Calculated properties

r2SCAN predicts that La6VN (P2/c) has a volume of 31.1 Å³/atom. r²SCAN+U gives VSnGa2O6 (R3, rhombohedral) a density of 6.33 g/cm³, an energy above competing phases of 115 meV/atom and a states at Fermi level of 0.03 per eV per atom. r²SCAN+rVV10 predicts that ScAg2SbO5 (P3, trigonal) has a magnetic moment of 0.00 μB/atom. r2SCAN gives Mo2ZrN4 (P2_12_12_1, orthorhombic) a volume of 11.3 Å³/atom. r2SCAN predicts that the (001) surface of Ag2NbSbO6 (C2) (remark: may be polar) has a surface energy of 1.25 J/m2. r2SCAN gives Co2Nb2BaAs4 (Pmna, orthorhombic) (NM calculation) a density of 6.16 g/cm³, a cohesive energy of 4.60 eV/atom and a states at Fermi level of 0.878 per eV per atom. r2SCAN predicts that TcMn2Os (P4/mmm) has a volume of 13.6 Å³/atom. r²SCAN+rVV10 gives the (011) surface of BiZnNa (Pnma, orthorhombic) a surface energy of 0.51 J/m2. r²SCAN+rVV10 gives HfInPSe6 (P-1, triclinic) a formation energy of -0.71 eV/atom. r²SCAN+rVV10 predicts that Zr2Te3F2 (P2_1/c, monoclinic) has a density of 5.65 g/cm³, an energy above competing phases of 58 meV/atom, a cohesive energy of 5.12 eV/atom and a states at Fermi level of 0.12 per eV per atom. r2SCAN gives Fe3Ba2O7 (P-42_1m, tetragonal) a volume of 16.2 Å³/atom. r²SCAN+rVV10 predicts that CrTi3Se6S2 (C2/m) has a computed band gap of 0.00 eV. r²SCAN+U gives CuBiO3 (Fd-3m, cubic) a largest atomic moment of 0.67 μB, a magnetisation of 0.00 T, a size of the spin polarisation at Fermi level of 0.00 % and a lead of parallel spins over the best other order of -46 meV per magnetic atom. r2SCAN predicts that MnNdSbO (P4/nmm, tetragonal) has a volume of 20.9 Å³/atom. r2SCAN predicts that RuAu2O6 (C2/m, monoclinic) has a volume of 14.5 Å³/atom. r2SCAN predicts that FeCoSr4N4 (P2_1/m, monoclinic) has a computed band gap of 0.09 eV.